Computed values

r2SCAN predicts that ZnVF5 (C2/c) has a largest spin moment on one atom of 1.870 μB. PBEsol predicts that Bi2RuFeO6 (R3) (-1% biaxial strain in the (11-20) plane) has a largest spin moment on one atom of 3.585 μB, an energy relative to the unstrained cell of 0.934 meV/atom and a mean in-plane stress, positive in tension of -1.073 GPa.